Simulation summary

| Crystal | Symmetry | System | Functional | Remark | Surface energy σ [J m⁻²] |
|---|---|---|---|---|---|
| Hf2RePt intermetallic | Fm-3m, no. 225 | (110) face | r2SCAN | - | 2.0 |
| copper scandium oxide Cu3ScO6 | Cmmm, no. 65 | (001) face | r²SCAN+U+rVV10 | - | 1.3 |
| CaThBi2 intermetallic | P4/mmm, no. 123 | (100) face | r2SCAN | - | 0.7 |
| WBiCaNaO6 | R3, no. 146 | (01-15) face | r2SCAN | - | 0.8 |
| SnZnSiO5 | P2_1/m, no. 11 | (10-1) face | r2SCAN | - | 1.2 |
| Zr2ZnGa5 | I4/mmm | (116) surface | r2SCAN | - | 1.3 |
| Ru3Ga2Al2 | I4/mmm | (001) surface | r2SCAN | - | 1.0 |
| Ga20Sn4TeO40 | C2/m | (20-1) surface | r2SCAN | - | 0.8 |
| Ti2Mo2Tc2Al intermetallic | R-3m, no. 166 | (10-14) face | r2SCAN | - | 2.7 |
| Al6MgGeP8 | Pmn2_1, no. 31 | (110) face | r2SCAN | - | 0.8 |
| aluminum ruthenium oxide Al3RuO6 | C2, no. 5 | (001) face | r2SCAN | may be polar | 2.2 |
| Zr3CaC2N2 | R-3m, no. 166 | (01-18) face | r2SCAN | - | 1.4 |
| thorium cobalt antimonide Th3Co3Sb4 | I-43d, no. 220 | (310) face | r2SCAN | - | 1.1 |
| Nb4CoGa intermetallic | P4/mcc, no. 124 | (210) face, NSP calculation | r2SCAN | - | 2.6 |
| Ba8Sb2Te2S3 | C2/m, no. 12 | (11-1) face | r²SCAN+rVV10 | - | 0.4 |
| Mg4Ca2Sr5O5N4 | R3m, no. 160 | (11-20) face | r2SCAN | - | 1.4 |
| barium iridium phosphide BaIr2P4 | I4/mmm, no. 139 | (321) face | r2SCAN | - | 0.7 |
| RbW3Te3 | P63/m | (12-30) surface | r²SCAN+rVV10 | - | 0.3 |
| BiSbSiO6 | P312, no. 149 | (0001) face | r2SCAN | - | 0.8 |
| InZr3C2Sb | R3m, no. 160 | (0001) face | PBEsol | - | 0.4 |
| TcSn16Zr6CeO48 | P3, no. 143 | (11-20) face | r2SCAN | - | 1.4 |
| HfIrZn intermetallic | Cmcm, no. 63 | (011) face | r2SCAN | - | 1.9 |
| titanium osmium iridium germanide Ti2OsIr2Ge2 | R3m, no. 160 | (01-18) face | r2SCAN | may be polar | 2.1 |
| La3Mg3Ni2Ag intermetallic | P-62m, no. 189 | (11-20) face, another termination, nonmagnetic calculation | PBEsol | - | 1.0 |